Hf$_{2}$VTiN$_{4}$ (hafnium vanadium titanium nitride) (space group Pmm2), on the lattice of Hf2ZrTiN4 by r²SCAN → average nearest-neighbor distance 2.197 angstrom, V-site bond length averaged over the 6 nearest neighbours 2.249 angstrom
intermetallic CdAu$_{2}$Sn (space group Pm), on the lattice of MgAu2Sn by r²SCAN → average nearest-neighbor distance 2.794 angstrom, Cd-site bond length averaged over the 7 nearest neighbours 2.902 angstrom